compound; space group; functional; result
AgReCl6; R-3; r2SCAN; "nearest neighbours (Re–Cl) 2.32 Å; nearest neighbours (Ag–Cl) 2.70 Å"
Ba₂SrCu₂ intermetallic; P4/mbm; r2SCAN; "plasma frequency 2.02 eV; rms Fermi velocity 3.30 ×10⁵ m/s; resistivity times mean free path 41.9 ×10⁻¹⁶ Ω m²; lowest plasma frequency 1.98 eV; highest plasma frequency 2.10 eV; resistivity times mean free path along best axis 39.8 ×10⁻¹⁶ Ω m²"
copper cadmium bromide CuCd₃Br₈; C2/m; r2SCAN+rVV10; volume 27.8 Å³/atom
La₈Ru₃Rh₂ intermetallic; C2/m; r2SCAN; "mean Bader charge (La) 1.08 e; mean Bader charge (Ru) -1.71 e; mean Bader charge (Rh) -1.73 e"
cesium osmium iridium phosphide CsOsIrP₂; I4̄m2; r2SCAN; "mean Bader charge (Cs) 0.76 e; mean Bader charge (Os) -0.02 e; mean Bader charge (Ir) -0.36 e; mean Bader charge (P) -0.19 e"
half-Heusler ZrRuSb; -; r2SCAN; "unscreened plasma energy of free electrons 4.06 eV; lowest plasmon 1.03 eV; width of clear window above plasmon 0.00 eV; sunlight absorbed by an opaque piece 58 %; daylight through a 10 nm film 51 %; mean interband ε2 from 800 to 2500 nm 2.9"
francium europium fluoride FrEuF₃; Pm3̄m; r2SCAN; volume 22.1 Å³/atom
manganese titanium sulfide MnTi₃S₆; R3̄; r2SCAN; "field gradient Vzz (Mn) -2.29 ×10²¹ V/m²; field gradient's asymmetry (Mn) 0.00; quadrupole coupling size (Mn) 18.3 MHz; highest NQR line (Mn) 5.49 MHz; field gradient Vzz (S) 2.35 ×10²¹ V/m²; field gradient's asymmetry (S) 0.30"